Simulation summary

The reaction O-H* + BCl3 → O-BCl2* + HCl (first ligand exchange) on α-cristobalite SiO2(101) terminated by 4.9 non-geminal single silanol groups per nm² (1.63 nm² cell) was studied in rev-vdW-DF2//r2SCAN+rVV10 (remark: r2SCAN+rVV10 missed its lab check on barriers; a lower path may exist; other bonds change too), where its ETS relative to separated reactants equals -0.23 eV and its Eb,rev referenced to the adsorbed products equals 0.75 eV.
Within r2SCAN+rVV10, the reaction N-H* + HfI4 → N-HfI3* + HI on amorphous Si3N4 with surface densities of 4.3 NH2 and 4.3 NH per nm² (1.16 nm² cell) (remark: this method missed its lab check on barriers; its edge-sharing tetrahedra may be unusually reactive; one patch of a glass that a learned potential made; the slab has a lower form) is found to have an ETS relative to the separated reactants of -1.35 eV.
The reaction ZrCl4 → ZrCl3* + Cl* at a full inhibitor layer of butanethiol (bound by BuSH → C4H9S* + ½ H2; 5.6 per nm²), less one molecule per cell, on clean TiN(100) (1.78 nm² cell) was studied in rev-vdW-DF2//r2SCAN+rVV10 (remark: not checked against measurements; an unconfirmed saddle; the inhibitors move aside, over an unknown barrier; the reference layer relaxed to a lower form), where its ETS relative to the separated reactants equals 1.02 eV and its increase in TS energy caused by the inhibitor, relative to the uninhibited surface, each at its best site equals 2.99 eV.
The reaction MoCl5 → MoCl4* + Cl* at a full inhibitor layer of phenol (bound by phenol + OH* → C6H5O* + H2O; 3.6 per nm²), less one molecule per cell, on a-Al2O3 (7.2 OH/nm²) (1.11 nm² cell) was studied in rev-vdW-DF2//r2SCAN+rVV10 (remark: not checked against measurements; from a constrained structure, not a true saddle; one patch of a glass that a learned potential made; the slab has a lower form), where its ETS relative to the separated reactants equals 0.11 eV, its activation barrier relative to the adsorbed state equals 1.21 eV and its increase in TS energy caused by the inhibitor, relative to the uninhibited surface, each at its best site equals 1.52 eV.
The reaction Mo(CO)6 → Mo(CO)5* + CO* at a full inhibitor layer of acetylacetone (enol) (bound by Hacac → C5H7O2* + ½ H2; 2.7 per nm²), less one molecule per cell, on bare W(110) (1.48 nm² cell) was studied in rev-vdW-DF2//r2SCAN+rVV10 (remark: not checked against measurements), where its ETS relative to the separated reactants equals -4.32 eV, its activation barrier relative to the adsorbed state equals 0.49 eV, its increase in TS energy caused by the inhibitor, relative to the uninhibited surface, each at its best site equals 0.52 eV and its energy of the adsorbed products relative to the separated reactants equals -4.32 eV.
Within rev-vdW-DF2//r2SCAN+rVV10, the reaction RuCpEt(CO)2 → Ru(C5H5)(CO)2* + Et* (RuCpEt(CO)2 = dicarbonyl(cyclopentadienyl)(ethyl)ruthenium) on clean TiSi2(001) with the C54 structure (1.57 nm² cell) (remark: r2SCAN+rVV10 missed its lab check on barriers; a higher saddle may lie on the way; the slab has a lower form) is found to have an ETS relative to the separated reactants of -1.39 eV.
Within optB88-vdW//r2SCAN+rVV10, the reaction O-H* + Ru(tmm)(CO)3 → O-Ru(CO)3(tmm·H)* (Ru(tmm)(CO)3 = tricarbonyl(trimethylenemethane)ruthenium) at a full inhibitor layer of acetylacetone (enol) (bound by Hacac + OH* → C5H7O2* + H2O; 3.3 per nm²) on a-HfO2 (6.7 OH/nm²) (1.19 nm² cell) (remark: not checked against measurements; a higher saddle may lie on the way; a surface atom is drawn up, over an unknown barrier; an unconfirmed saddle; one patch of a glass that a learned potential made) is found to have an ETS relative to the separated reactants of 2.05 eV, an activation barrier relative to the adsorbed state of 2.77 eV and an increase in TS energy caused by the inhibitor, relative to the uninhibited surface, each at its best site of 1.79 eV.
Within optB88-vdW//r2SCAN+rVV10, the reaction HfCp(NMe2)3 → Hf(C5H5)(NMe2)2* + NMe2* (HfCp(NMe2)3 = (cyclopentadienyl)tris(dimethylamido)hafnium) at a full inhibitor layer of thiophene (bound by thiophene → C4H4S*; 2.5 per nm²) on Ru(0001) (clean surface) (1.57 nm² cell) (remark: not checked against measurements) is found to have an ETS relative to the separated reactants of 1.35 eV, an activation barrier relative to the adsorbed state of 2.46 eV, an increase in TS energy caused by the inhibitor, relative to the uninhibited surface, each at its best site of 3.06 eV and an energy of the adsorbed products relative to the separated reactants of 0.69 eV.